Simulation summary

1. (011) YSb₅O₁₄ surface (Pnma): r2SCAN specific surface energy 0.50 J/m²
2. olivine-type Mg₂GeS₄: r²SCAN+rVV10 max. principal κL (300 K, BTE, r2SCAN) 6.27 W/mK
3. CaMgFe₂Ti₄O₁₂ (Immm): r²SCAN+U (remark: the magnetic order is undecided) site magnetic moment (max.) 3.41 μB, volume magnetization μ0M 0.45 T, ferromagnetic stabilization energy relative to the lowest competing magnetic order 0.0 meV per magnetic atom
4. zirconium tin selenide (ZrSnSe₄) (P2/m): HSE06 computed E_gap 0.00 eV
5. scandium hafnium nitride (ScHf₃N₄) (Pm3̄m): Ziman's formula (on r²SCAN's electron-phonon coupling, with PBEsol's spin-orbit correction) r2SCAN phonon-limited temperature coefficient of resistivity α at 300 K with any correction for spin-orbit coupling 0.431 % per K
6. calcite-type CdCO₃: r2SCAN shear modulus G 36 GPa, Young modulus 97 GPa
7. Hf3As2 (Pnma), (201) surface: r2SCAN specific surface energy 1.68 J/m²
8. stannite Cu₂ZnGeS₄ (I4̄2m): r²SCAN with independent particles and HSE06's gap, where absorption reaches 1 per μm E(α = 1 μm⁻¹) 1.74 eV